Calculated properties

compound	space group	system	method	result	experimental value
CaRhBi	I4/mmm, no. 139	nonmagnetic calculation	r²SCAN	density ρ 8.09 g/cm^3; atomization energy per atom 3.92 eV/atom; density of states at the Fermi level 0.871 per eV per atom	-
Ru8B7P	Pmm2, no. 25	-	r²SCAN	density ρ 9.05 g/cm^3; atomization energy per atom 6.42 eV/atom; density of states at the Fermi level 0.313 per eV per atom	-
VF2	P-31m, no. 162	-	r2SCAN+rVV10	density ρ 4.15 g/cm^3; formation energy ΔEcp relative to the most competing phases 11 meV atom⁻¹; atomization energy per atom 5.28 eV/atom	VF2 (tetragonal, P42/mnm): density = 3960 kg/m³
Mn3Cu3GeP2	P-62m, no. 189	-	r²SCAN	density ρ 6.60 g/cm^3; atomization energy per atom 3.84 eV/atom; density of states at the Fermi level 0.275 per eV per atom	-
K5AlO4	Pmmn	no spin	r²SCAN	density ρ 2.51 g/cm^3; atomization energy per atom 3.75 eV/atom	-
MnCrSe2	Pmc21, no. 26	-	r2SCAN+rVV10	density ρ 4.61 g/cm^3; formation energy ΔEcp relative to the most competing phases 196 meV atom⁻¹; atomization energy per atom 3.79 eV/atom; density of states at the Fermi level 0.49 per eV per atom	-
NaHg3O3I	R-3	-	r2SCAN+rVV10	density ρ 7.56 g/cm^3; formation energy ΔEcp relative to the most competing phases 146 meV atom⁻¹; atomization energy per atom 2.27 eV/atom	-
Lu7P3S6	P-31m, no. 162	-	r²SCAN	density ρ 6.84 g/cm^3; formation energy ΔEcp relative to the most competing phases 13 meV atom⁻¹; atomization energy per atom 5.75 eV/atom	-